Simulation summary

* Ca4HfTi3Si4O20 (P-1): PBE0, of the electrons alone, at long wavelengths birefringence 0.148, refractive index 1.901
* orthorhombic sodium ditungstate (Na2W2O7) (Pnma): r²SCAN, of the electrons alone, at long wavelengths birefringence 0.269, refractive index 2.077
* HfSi (F-43m): HSEsol, of the electrons alone, at long wavelengths birefringence 0.000, refractive index 4.254
* KAlTi7O16 (Pm): B3LYP, of the electrons alone, at long wavelengths birefringence 0.615, refractive index 1.836
* rhombohedral HfSnO3 (R3m): HSE06, of the electrons alone, at long wavelengths birefringence 0.068, refractive index 2.217
* monoclinic RbTe2O6 (C2/m): r²SCAN, of the electrons alone, at long wavelengths birefringence 0.164, refractive index 2.086
* Ca2BeSiF2 (P63/mmc): r²SCAN, of the electrons alone, at long wavelengths birefringence 0.853, refractive index 2.565
* Mg4Nb2WO12 (R-3): r²SCAN, of the electrons alone, at long wavelengths birefringence 0.088, refractive index 2.160
* CaGe3Se4 (P1): B3LYP, of the electrons alone, at long wavelengths birefringence 0.304, refractive index 3.016
* zinc silicate phase III: r²SCAN, of the electrons alone, at long wavelengths birefringence 0.016, refractive index 1.731 [experiment: Zn2SiO4 (rhombohedral, R-3): size of the birefringence 0.02; Zn2SiO4 (willemite): refractive index 1.691 (natural mineral)]
* trigonal Al4Si3N8 (P3m1): r²SCAN, of the electrons alone, at long wavelengths birefringence 0.013, refractive index 2.062
* trigonal ZrZnPN (P3m1): r²SCANh, of the electrons alone, at long wavelengths birefringence 0.780, refractive index 3.515
* monoclinic tricalcium tungstate (Ca3WO6) (P21/c): r²SCANh, of the electrons alone, at long wavelengths birefringence 0.035, refractive index 1.966
* TaO(AsO4) (P4/n): r²SCAN, of the electrons alone, at long wavelengths birefringence 0.031, refractive index 2.005
* AuGaS2 (Ibam): r²SCANh, of the electrons alone, at long wavelengths birefringence 0.580, refractive index 2.444
* tetragonal Nb3V5O20 (P4): r²SCAN+U, of the electrons alone, at long wavelengths birefringence 0.359, refractive index 2.273
* zinc-blende GaP (F-43m): r²SCANh, of the electrons alone, at long wavelengths birefringence 0.000, refractive index 2.981 [experiment: refractive index 3.31 (typical value)]
* trigonal Zn3Zr2TiN6 (P31m): r²SCANh, of the electrons alone, at long wavelengths birefringence 0.333, refractive index 2.809
* monoclinic MnSb2S4 (C2/m): HSE06, on the structure from r²SCAN+rVV10, of the electrons alone, at long wavelengths birefringence 0.551, refractive index 2.936
* Li2ThWN4 (Pc): r²SCAN, of the electrons alone, at long wavelengths birefringence 0.193, refractive index 2.408
* tetragonal vanadyl arsenate (VO(AsO4)) (P4/n): r²SCAN+U, of the electrons alone, at long wavelengths birefringence 0.276, refractive index 2.100
* Bi2Ti2O7 (Cc): r²SCANh, of the electrons alone, at long wavelengths birefringence 0.033, refractive index 2.436
* monoclinic NaFe3(SO4)2(OH)6 (C2): PBEsol+U, of the electrons alone, at long wavelengths birefringence 0.211, refractive index 1.957 [experiment: NaFe3(SO4)2(OH)6 (natrojarosite, R-3m): refractive index 1.832 (at 589 nm, in the basal plane)]
* tetragonal CuAlGe2P4 (I-42m): HSE06+D3, of the electrons alone, at long wavelengths birefringence 0.100, refractive index 3.232
* layered perovskite Ca3Ti2O7: r²SCAN, of the electrons alone, at long wavelengths birefringence 0.042, refractive index 2.208 [experiment: refractive index 2.22 (at 589 nm, greatest principal value, annealed at 1200 C)]
* cubic Ba2HfZrO6 (Fm-3m): r²SCAN, of the electrons alone, at long wavelengths birefringence 0.000, refractive index 2.100
* Zn16Zr15TiN32 (P3m1): r²SCAN, of the electrons alone, at long wavelengths birefringence 0.301, refractive index 2.842
* rhombohedral sodium niobium oxide (NaNbO3) (R-3): r²SCANh, of the electrons alone, at long wavelengths birefringence 0.363, refractive index 1.896
* Pb7GeTe8 (Fm-3m): r²SCAN, of the electrons alone, at long wavelengths birefringence 0.000, refractive index 5.132
* rhombohedral AsTeBr (R3m): HSE06+D3, of the electrons alone, at long wavelengths birefringence 1.000, refractive index 3.433
* rhombohedral La4Ti3O12 (R-3): r²SCAN, of the electrons alone, at long wavelengths birefringence 0.152, refractive index 2.345
* monoclinic lithium tetrafluoroaluminate (LiAlF4) (P21/c): r²SCAN, of the electrons alone, at long wavelengths birefringence 0.010, refractive index 1.405